Simulation summary

## low-density amorphous InGaZnO₄ (4.75 g/cm³), O atom (bonded to 1 In, 1 Ga and 1 Zn at 1.79 to 2.11 Å), no defects, quench #5
LAK on r²SCAN geometries results
remark: such values missed their lab check; a learned potential made the glass
¹⁷O quadrupole coupling C_Q (eQV_zz/h): 4.78 MHz